Calculated properties

According to CHGNet 0.3.0 (machine-learned potential), a (100) slab of ordered PtGe$_{0.5}$Si$_{0.5}$ (Pmn2$_{1}$) (film thickness 5.5 Å) has a surface energy of 0.71 J/m2.
According to LDA, a (110) slab of AlInGaPSb$_{2}$ (C222$_{1}$) (film thickness 11.5 Å) (remark: doubtful: it includes the strain energy of another functional's geometry) has a surface energy of 0.75 J/m2.
At the PBE+D2 level, a (010) slab of ordered Na$_{0.5}$Li$_{0.5}$AlO$_{2}$ (C2/m) (film thickness 7.1 Å) (remark: doubtful: it includes the strain energy of another functional's geometry) shows a surface energy of 2.13 J/m2.
According to PBEsol, a (11$\bar{2}$0) slab of delafossite PtCoO$_{2}$ (film thickness 7.0 Å) has a surface energy of 1.85 J/m2.
At the PET-OMat-S (machine-learned potential) level, the (110) surface of ZrCoBi (F-43m) (11.0 Å film) shows a surface energy of 1.37 J/m2.
According to r2SCAN, a (11$\bar{2}$0) slab of wurtzite InSb (P6$_{3}$mc) (film thickness 6.9 Å) has a surface energy of 0.41 J/m2.
According to MEAM (force field), a (10$\bar{1}$0) slab of Ti (P6/mmm) (film thickness 18.5 Å) has a surface energy of 2.77 J/m2. In the lab, Ti (phase not stated) shows a mean surface energy of 1.7 J/m² (high temperature, printed temperature unit doubtful).
According to PBE, a (11$\bar{2}$0) slab of RuIr (P$\bar{6}$m2) (film thickness 6.8 Å) has a surface energy of 3.18 J/m2.
According to LDA, the (11-20) surface of Ga2Al3As5 (Cm) (8.0 Å film) (remark: doubtful: it includes the strain energy of another functional's geometry) has a surface energy of 0.89 J/m2.
According to PBE, a (100) slab of CaHgF$_{4}$ (Cmmm) (film thickness 10.9 Å) (remark: doubtful: it includes the strain energy of another functional's geometry) has a surface energy of 0.32 J/m2.
At the revPBE level, a (111) slab of face-centered cubic Pd (film thickness 4.6 Å) (remark: doubtful: it includes the strain energy of another functional's geometry) shows a surface energy of 1.15 J/m2. As measured, Pd (fcc, Fm-3m) has a mean surface energy of 2.1 J/m².
According to MACE-MPA-0 (machine-learned potential), a (001) slab of anatase-type ZrO$_{2}$ (I4$_{1}$/amd) (film thickness 10.8 Å) has a surface energy of 1.08 J/m2. In experiments on ZrO2 (monoclinic, P21/c), the mean surface energy is 2.9 J/m² (surface enthalpy, hydrated surface, averaged over facets, calorimetry on nanoparticles).
At the PBE level, a (001) slab of MnRuP$_{2}$ (P2$_{1}$/m) (film thickness 18.0 Å) (remark: doubtful: it includes the strain energy of another functional's geometry) shows a surface energy of 2.04 J/m2.
According to MEAM (force field), a (110) slab of Nb (Im$\bar{3}$m) (film thickness 13.9 Å) has a surface energy of 2.27 J/m2. Experimentally, Nb (Im-3m) has a mean surface energy of 2.1 J/m² (high temperature, printed temperature unit doubtful).
According to AM05, the (110) surface of Au (Im-3m) (7.0 Å film) (remark: doubtful: it includes the strain energy of another functional's geometry) has a surface energy of 1.06 J/m2. In the lab, Au (fcc, Fm-3m) shows a mean surface energy of 1.4 J/m² (solid surface tension).
At the rSCAN level, a (11$\bar{2}$0) slab of ordered Ga$_{0.5}$Al$_{0.5}$P (P3m1) (film thickness 3.8 Å) (remark: doubtful: it includes the strain energy of another functional's geometry) shows a surface energy of 0.73 J/m2.
At the r2SCAN level, a (111) slab of TaRu$_{3}$ (Pm$\bar{3}$m) (film thickness 8.9 Å) shows a surface energy of 2.46 J/m2.
At the SevenNet-0 (machine-learned potential) level, a (100) slab of Al$_{6}$P$_{3}$As$_{2}$Sb (C2) (film thickness 12.0 Å) shows a surface energy of 0.71 J/m2.
At the LDA level, a (11$\bar{2}$0) slab of InGaBAs$_{3}$ (P3m1) (film thickness 7.9 Å) (remark: doubtful: it includes the strain energy of another functional's geometry) shows a surface energy of 0.51 J/m2.
At the PBE level, a (11$\bar{2}$0) slab of ordered Mg$_{0.5}$Zn$_{0.5}$O (R3m) (film thickness 4.8 Å) (remark: doubtful: it includes the strain energy of another functional's geometry) shows a surface energy of 1.21 J/m2.
According to PBEsol, the (110) surface of fcc Ca (Fm-3m) (17.4 Å film) has a surface energy of 0.60 J/m2.
At the PET-OMat-S (machine-learned potential) level, a (11$\bar{2}$0) slab of HfMg (P$\bar{6}$m2) (film thickness 9.1 Å) shows a surface energy of 1.19 J/m2.
At the r2SCAN level, the (010) surface of Pt2AgCu3 (Amm2) (5.5 Å film) (remark: doubtful: it includes the strain energy of another functional's geometry) shows a surface energy of 1.69 J/m2.
According to optB88-vdW, a (11$\bar{2}$0) slab of SrZrBi$_{2}$ (R$\bar{3}$m) (film thickness 4.3 Å) (remark: doubtful: it includes the strain energy of another functional's geometry) has a surface energy of 0.66 J/m2.